First-principles data

| Formula | Space group | Case | Method | Volume per atom [Å^3/atom] |
|---|---|---|---|---|
| Fe3Ru3La2Si4 | P2/m | [010] axis strained uniaxially by -1.5% | DFT-PBE | 15.9 |